Computed values

formula & symmetry & functional & remark & formation energy [eV atom⁻¹] \\
\hline
rhombohedral VLa$_2$CaO$_6$ & R$\bar{3}$, rhombohedral & HSE06 & - & -3.2 \\
trigonal Sc$_3$YC$_2$Se$_2$ & P3m1, trigonal & SCAN+rVV10 & doubtful: it includes the strain energy of another functional's geometry & -1.4 \\
BaSrCdF6 & Imm2 & BLYP & - & -3.4 \\
tetragonal MgTeO$_4$ & I$\bar{4}$, tetragonal & revTPSS & - & -1.4 \\
Sc4AuGa3 & P4/mmm & BEEF-vdW & doubtful: it includes the strain energy of another functional's geometry & -0.6 \\
Mg4ZnO5 & R-3m & MS0 & doubtful: it includes the strain energy of another functional's geometry & -2.6 \\
monoclinic ZrTeSe$_4$ & C2/m, monoclinic & PET-OMat-S+D3(BJ) (machine-learned potential) & - & -0.7 \\
monoclinic ordered BiSbSTe$_{1.5}$Se$_{0.5}$ & Cm, monoclinic & optB86b-vdW & doubtful: it includes the strain energy of another functional's geometry & -0.3 \\
rhombohedral SnCuSbTe & R3m, rhombohedral & PET-MAD-S 1.6 (machine-learned potential) & - & -0.1 \\
orthorhombic ordered ZrNbSn$_{0.5}$Ge$_{0.5}$ & Cmcm, orthorhombic & PBEsol & - & -0.6 \\
tetragonal UAg$_2$O$_4$ & I4/mmm, tetragonal & PBEsol & - & -1.7 \\
rhombohedral FeV$_3$Ta$_2$ & R$\bar{3}$m, rhombohedral & BEEF-vdW & - & -0.2 \\
trigonal RhLiAg$_2$H$_6$ & P$\bar{3}$m1, trigonal & r2SCAN+D3(BJ)-ATM & - & -0.1 \\
hexagonal CuNiSr$_2$P$_2$ & P$\bar{6}$m2, hexagonal & GAM & - & -0.4 \\
trigonal PSCl & P3m1, trigonal & rev-vdW-DF2 & - & -0.3 \\
trigonal Hf$_2$CN$_4$ & P$\bar{3}$m1, trigonal & PET-OMat-S (machine-learned potential) & - & -1.2 \\